Calculated properties

According to r2SCAN+D3(BJ)-ATM, the Cd_Si defect (site 2 of 2) in alpha-Si3N4 (1 in 12) (remark: doubtful: the cell isn't fully relaxed) has a net spin magnetic moment per cell of 2 μ_B and a maximum local spin moment of 0.398 μ_B. According to OFR2, the As_Si defect in Ti6Ge2Si (P31m) (1 in 6) (remark: doubtful: it includes the strain energy of another functional's geometry) has a substitution energy E_sub of -0.66 eV. According to HSE12s, Sn3CuO4 (Amm2) has a DOS within ~0.2 eV of EF of 0.168 states/eV per atom. At the r2SCAN+D3(BJ)-ATM level, HfTi2Pt4Sb4 (I-42m) shows a theoretical largest spacing between adjacent energy levels near the Fermi level of 1.034 eV and a theoretical E_gap (HOMO-LUMO) of 1.034 eV. According to DFT-r2SCAN, the (10-10) surface of Hf5In (P-62m) (4.7 Å film) has a vacuum work function of 3.47 eV. According to DFT-PBEsol, F substituting for C in HfRu3C (Pm-3m) (1 in 8) has a DOS within ~0.4 eV of EF of 0.558 states/eV per atom. At the DFT-HSE06 level, Pt substituting for Pb in rock-salt PbTe (Fm-3m) (1 in 16) (remark: doubtful) shows a net spin magnetic moment per cell of 2 μ_B and a maximum local spin moment of 0.769 μ_B. At the HISS level, Cd3Hg5Te8 (Cm) shows a theoretical largest spacing between adjacent energy levels near the Fermi level of 0.745 eV and a theoretical E_gap (HOMO-LUMO) of 0.745 eV. According to DFT-r2SCAN, a neutral Si vacancy (site 1 of 8) in SiGe (R3m) (48-atom cell) has a mean outward displacement of first-shell atoms from the defect site of -0.540 Å and a displacement d_max of the most displaced host atom of 1.999 Å. According to DFT-PBEsol, Mg3TiRh4 (R-3m) has a DOS within ~0.2 eV of EF of 0.411 states/eV per atom, a VRH shear modulus G of 71.76 GPa, a polycrystalline Young's modulus (Hill) of 185.6 GPa, a second-order elastic constant C11 of 247.6 GPa, a second-order elastic constant C12 of 105.8 GPa and a second-order elastic constant C13 of 93.82 GPa. According to vdW-DF2, the (010) facet of Sc3TaNb2C6 (C2/m) (9.5 Å film) has a theoretical band gap of 0.00 eV. At the r2SCAN+rVV10 level, the (11-20) facet of IrRh2CoAl4 (R-3m) (10.4 Å film) (remark: doubtful: it includes the strain energy of another functional's geometry) shows a γ_surf of 2.39 J m-2. At the DFT-PBEsol level, VMnCo6 (Amm2) shows a DOS within ~0.4 eV of EF of 1.294 states/eV per atom. According to DFT-r2SCAN, Ti6V6MnCu2 (Fmmm) has an average bond length from Cu to its 8 closest atoms of 2.651 Å. According to DFT-r2SCAN, the Ag_Fe defect in LiLa2FeO6 (R-3) (1 in 4) (remark: not the ground state) has an a-axis length of 5.494 Å, a lattice parameter c of 13.15 Å, an average nearest-neighbor distance at the 6-coordinate dopant site of 1.968 Å and a volume change per atom of 2.167 %. According to DFT-HSE06, a neutral Cd vacancy (site 4 of 5) in Cd5ZnSTe5 (P3m1) (36-atom cell, from the pure elements) (remark: doubtful: it includes the strain energy of another functional's geometry) has an energy of formation of 3.79 eV. According to DFT-HSE06, As substituting for Ge in Sc2Rh5B2Ge (P4/mbm) (1 in 4) has a DOS within ~0.4 eV of EF of 0.181 states/eV per atom. At the DFT-r2SCAN level, the (110) surface of LaTa2Fe3 (P4/mmm) (6.4 Å film) shows a DOS within ~0.2 eV of EF of 0.898 states/eV per atom, a spin polarization P close to the Fermi level of -11.99 % and a maximum local spin moment of 2.498 μ_B. According to rSCAN, the Bi_Sn defect (site 2 of 2) in BeCdSn2As4 (I-4) (1 in 8) has a theoretical E_gap (HOMO-LUMO) of 0.000 eV. According to AM05, the (100) facet of CuIn2AsSe2 (I-4m2) (4.2 Å film) has an E_vac − E_CBM of 4.08 eV. According to EAM (force field), Ni6Co5Al (Immm) has a Debye temperature derived from elastic moduli of 409.6 K. According to DFT-HSE06, a neutral Pd vacancy in NbPd4 (I4/m) (40-atom cell, Nb-rich) (remark: doubtful: it includes the strain energy of another functional's geometry) has an energy of formation of 1.34 eV. At the DD-RSH-CAM level, the Zn_Ga defect in hexagonal YGaO3 (P63cm) (1 in 6) shows a theoretical largest spacing between adjacent energy levels near the Fermi level of 3.875 eV, a theoretical E_gap (HOMO-LUMO) of 2.131 eV, a net spin magnetic moment per cell of 1 μ_B and a maximum local spin moment of 0.255 μ_B. At the DFT (LDA) level, a neutral Ca vacancy (site 1 of 2) in Ca2ZrSnN4 (P2/m) (32-atom cell) (remark: doubtful: the moment doesn't fit the electron count, so bands are partly filled on this k-mesh) shows a net spin magnetic moment per cell of 1.352 μ_B and a maximum local spin moment of 0.136 μ_B. At the DFT-r2SCAN level, the Zr_Fe defect in isoferroplatinum (FePt3) (1 in 8) (remark: not the ground state) shows an a-axis length of 3.908 Å, an average nearest-neighbor distance at the 12-coordinate dopant site of 2.806 Å and a volume change per atom of 1.411 %. At the PET-OMat-S (machine-learned potential) level, In2BP2As (Cm) shows a volume of 21.4 Å3/atom. According to DFT-PBEsol, MgCuSb (Cmc21) has a DOS within ~0.4 eV of EF of 0.166 states/eV per atom. At the DFT-PBEsol level, Rb2TiBr4I2 (C2/m) (remark: doubtful) shows a me* of 1.60 m₀. At the SOGGA11 level, the V_B^{0} defect in Rh2ZnB (P21/m) (32-atom cell, from the pure elements) (remark: doubtful: it includes the strain energy of another functional's geometry) shows an energy of formation of 1.58 eV. According to HISS, the (100) facet of MgZnO2 (P-4m2) (11.3 Å film) has an E_vac − E_CBM of 2.76 eV. At the DFT-PBEsol level, the S_O defect in zircon-type ScVO4 (1 in 24) shows a substitution energy E_sub of 3.97 eV. At the optB88-vdW level, LiBa2RuO6 (Fm-3m) shows a DOS within ~0.2 eV of EF of 0.531 states/eV per atom, a spin polarization P close to the Fermi level of 16.35 % and a maximum local spin moment of 0.174 μ_B.